Computed values

transition-state theory on r²SCAN+rVV10 run on bare Cu(111), reaction Ru(PhEt)(Et-chd) → Ru(PhEt)* + Et-chd* (Ru(PhEt)(Et-chd) = (1-ethyl-1,4-cyclohexadiene)(ethylbenzene)ruthenium) at a full inhibitor layer of pyridine (bound by pyridine → C5H4N* + ½ H2; 4.7 per nm²), less one molecule per cell,, 1.48 nm² cell, gas at 10 Pa (remark: not checked against measurements; a by-product's leaving isn't counted; a higher saddle may lie on the way; a spectator ligand has slipped on or left its metal; from a constrained structure, not a true saddle; the inhibitors move aside, over an unknown barrier; with estimated vibrations) finished: log10 of the net rate per site in s⁻¹, ignoring competing reactions (150 °C) = -27.4, log10 of the net rate per site in s⁻¹, ignoring competing reactions (250 °C) = -22.1, log10 of the net rate per site in s⁻¹, ignoring competing reactions (350 °C) = -18.4
transition-state theory on r²SCAN+rVV10 run on TiN(111) with θ(O) = 1 at the next N sites and θ(H) = 1/3 on top of the O, reaction O-H* + CoCp(CO)2 → O-Co(CO)2* + CpH (CoCp(CO)2 = dicarbonyl(cyclopentadienyl)cobalt), lateral cell area 0.93 nm², under 10 Pa of gas (remark: this method missed its lab check on sticking probabilities; a structure isn't fully relaxed; an approximate top, which may be no true saddle; its electronic state is in doubt; the path was followed in a higher electronic state) finished: Arrhenius activation energy of the reaction from the adsorbed state (250 °C) = 1.02 eV, log10 of the prefactor of the reaction from the adsorbed state in s⁻¹ (250 °C) = 14.2, log10 of the rate constant of the reaction from the adsorbed state in s⁻¹ (250 °C) = 4.3, log10 of the reverse rate constant in s⁻¹ (250 °C) = 10.3, log10 of the reaction probability per collision (250 °C) = -5.2